DFT results

Compound  Functional  Remark  Result
amorphous SiO₂-BaO-B₂O₃ (molar ratio 43.9:40.5:15.6)  r2SCAN+rVV10  a learned potential made the glass  material density 3.806 g/cc; modulus of elasticity 46.4 GPa; average cation coordination number 5.14; mean nearest-neighbour bond distance 2.227 angstrom; E_form -3.03 eV atom⁻¹
amorphous Se₄₂.₉Ge₃₁Te₁₅.₁Sb₁₁  DFT-HSE06  a learned potential made the glass  calculated energy gap excluding band tails 1.76 eV
amorphous Al₂O₃-SiO₂-MgO (molar ratio 22.7:45.4:31.9)  DFT-r2SCAN  a learned potential made the glass  static relative permittivity 7.20
amorphous C54Si22N14O10 at 2.592 g/cm³  r2SCAN+rVV10  a learned potential made the glass  modulus of elasticity 228 GPa; mean coordination number ⟨r⟩ 3.19; mean nearest-neighbour bond distance 1.621 angstrom; E_form -0.311 eV atom⁻¹; mean normal stress (positive in compression) -2.0 GPa
amorphous Si₀.₅₃Al₀.₄₇O₀.₇₂N₀.₆₉  r2SCAN+rVV10  a learned potential made the glass  material density 2.925 g/cc; modulus of elasticity 169 GPa; average cation coordination number 4.13; mean nearest-neighbour bond distance 1.772 angstrom; E_form -2.07 eV atom⁻¹
amorphous HfO₂-Al₂O₃-SiO₂ (molar ratio 61.4:20.5:18.1)  r2SCAN with HSE06's shift  a learned potential made the glass  calculated E_g (Tauc) 5.80 eV; refractive index at 633 nm 1.887
amorphous Ge39As22Te39  r2SCAN+rVV10  a learned potential made the glass  material density 5.327 g/cc; modulus of elasticity 30.5 GPa; mean coordination number ⟨r⟩ 3.01; mean nearest-neighbour bond distance 2.606 angstrom; E_form 0.0775 eV atom⁻¹
amorphous Ta₂O₅-SiO₂ (molar ratio 47.1:52.9)  r2SCAN with HSE06's shift  a learned potential made the glass  calculated E_g (Tauc) 4.96 eV; refractive index at 633 nm 1.861
amorphous Si₀.₇₅Zr₀.₂₅O₀.₆₉N₀.₈₈  r2SCAN with HSE06's shift  a learned potential made the glass  calculated E_g (Tauc) 3.88 eV; refractive index at 633 nm 1.998
amorphous N₆Si₉₄ (2.281 g/cm3)  r2SCAN+rVV10  a learned potential made the glass  modulus of elasticity 117 GPa; mean nearest-neighbour bond distance 2.314 angstrom; E_form 0.162 eV atom⁻¹; mean normal stress (positive in compression) -1.5 GPa
amorphous Fe56B24Ta20  DFT-r2SCAN  a learned potential made the glass  material density 10.17 g/cc; mean coordination number ⟨r⟩ 12.0; mean nearest-neighbour bond distance 2.531 angstrom; E_form -0.0294 eV atom⁻¹
amorphous SiO₂-Al₂O₃-P₂O₅ (molar ratio 68.4:18.4:13.2)  r2SCAN+rVV10  a learned potential made the glass  material density 2.318 g/cc; modulus of elasticity 65.1 GPa; average cation coordination number 4.02; mean nearest-neighbour bond distance 1.640 angstrom; E_form -2.88 eV atom⁻¹
amorphous Al₀.₅Si₀.₅O₀.₇₉N₀.₆₄  DFT-r2SCAN  a learned potential made the glass  static relative permittivity 8.42
amorphous Zr₀.₇₅Hf₀.₂₅O₁.₆₉N₀.₂₁  DFT-r2SCAN  a learned potential made the glass  static relative permittivity 25.8
amorphous Si₀.₅₅La₀.₄B₀.₀₅O₀.₈₅N₀.₆₂  DFT-r2SCAN  a learned potential made the glass  static relative permittivity 15.1
amorphous Te₃₉Ge₂₈Sb₂₇Se₆  r2SCAN with HSE06's shift  a learned potential made the glass; this method failed a lab check: Tauc gap, between like materials  calculated E_g (Tauc) 0.513 eV
amorphous Si₀.₃₁C₀.₃₈H₀.₃₁ (2.325 g/cm3)  r2SCAN with HSE06's shift  a learned potential made the glass; this method failed a lab check: refractive index  refractive index at 633 nm 2.361
amorphous Ta₂O₅-HfO₂-Al₂O₃-ZrO₂ (molar ratio 27.8:38.9:11.1:22.2)  DFT-r2SCAN  a learned potential made the glass  static relative permittivity 17.3
amorphous Y₂O₃-SrO (38.7 mol% SrO, balance Y₂O₃)  DFT-r2SCAN  a learned potential made the glass  static relative permittivity 16.5
amorphous Si95Ti5 oxide  r2SCAN with HSE06's shift  a learned potential made the glass  refractive index at 633 nm 1.487
amorphous Sb18Te82  r2SCAN with HSE06's shift  a learned potential made the glass  refractive index at 1550 nm 4.996
amorphous ZnO-Ga₂O₃-SnO₂ (molar ratio 65.8:24.2:9.9)  DFT-r2SCAN  a learned potential made the glass  static relative permittivity 12.8
amorphous In₂O₃-SnO₂-ZnO-HfO₂ (molar ratio 23.5:29.6:25.9:21)  DFT-r2SCAN  a learned potential made the glass  static relative permittivity 16.6
amorphous Se₇₆As₁₄Ge₅Sb₅  r2SCAN with HSE06's shift  a learned potential made the glass; this method failed a lab check: Tauc gap, between like materials  calculated E_g (Tauc) 1.50 eV